DFT results

When gaseous SiCl3(OMe)⁻ (doublet, anion of: trichloro(methoxy)silane) is calculated with ωB97X-D3(BJ), the shortest center-to-ligand Si-Cl distance is 2.134 Å, the longest Si–Cl distance from the central atom to a ligand is 2.291 Å, the d(Si–O) is 1.659 Å, the Cl-Si-Cl bond angle (min.) is 97 degrees, the maximum Cl–Si–Cl valence angle is 157 degrees and the smallest ∠(Cl–Si–O) is 94 degrees.

When dissociation of adsorbed CCCC into 2 adsorbed C2 on the Al-terminated Al3Ti(110) surface is calculated with harmonic transition-state theory on optB88-vdW//rev-vdW-DF2 (remark: the same calculation in rev-vdW-DF2 missed its lab check on barriers), the log10 of the rate constant of the forward reaction in s⁻¹ at 200 °C is 4.9, the log10 of the rate constant of the forward reaction in s⁻¹ at 300 °C is 6.5, the log10 of the rate constant of the forward reaction in s⁻¹ at 400 °C is 7.5 and the log10 of the reverse rate constant in s⁻¹ at 300 °C, per site at unit coverages is 7.4.

We ran r2SCAN-D4//ωB97X-D3(BJ) on the gas-phase dissociation SeMe(CF3) → SeMe + CF3 (remark: not checked against measurements) and found that its bond cleavage energy at 0 K is 2.61 eV.

When interstitial Ag in α-GeTe (R3m) is calculated with HSE06 (remark: a lower state may be missing; this method missed its lab check), the q_max (stable charge states) is 1 e and the minimum stable charge q_min is -1 e.